Computed values

When PdNi4 (I4/m) is calculated with SevenNet-l3i5 (machine-learned potential) (remark: without LO-TO splitting), the highest zone-center phonon frequency is 239 cm-1.